Calculated properties

We ran DFT-HSE06 on TiSc2O (P6_3/mmc, hexagonal) and found that its computed bandgap is 0.00 eV. When Sn2S3Te (C2/m, monoclinic) is calculated with r2SCAN+D3(BJ), the cell volume per atom is 25.6 Å³ per atom. We ran PBEsol+D3(BJ) on ZnSiN2 (R-3m) (+1.6% uniaxial strain along [0001]) and found that its directional harmonic mean hole mass ⟨1/mh*⟩⁻¹ is 0.647 m0. We ran DFT-HSE06 on Ir3Cu (Cmmm, orthorhombic) (uniaxial [100] strain of -1.2%) and found that its computed bandgap is 0.00 eV. When Mg2CaAsP (P3m1, trigonal) (1:1 superlattice) is calculated with DFT-PBEsol, the electron effective mass m* is 0.38 m0. We ran DFT-PBEsol on RhMnHf2 (P4/mmm, tetragonal) and found that its C13 is 123.7 GPa, its C33 is 335.9 GPa, its C44 is 66.51 GPa, its Poisson's ratio (Voigt–Reuss–Hill average) is 0.317, its polycrystalline longitudinal sound velocity is 4.713 km/s and its transverse acoustic velocity vT in polycrystalline form is 2.439 km/s. We ran DFT-PBEsol on In4S4TeSe (C2/m, monoclinic) and found that its formation energy is -0.41 eV per atom. When Sc4S7O (Cm) is calculated with DFT-PBEsol, the bulk elastic modulus is 87 GPa.